Q: What does PBE+D3(BJ) give for Bi4InGaSb2Te12 [Pm] (remark: doubtful: the cell and its end members may not have kept one structure)?
A: The mixing energy relative to Bi2InSbTe6 and Bi2GaSbTe6 in the Cm structure is 5.261 meV per atom.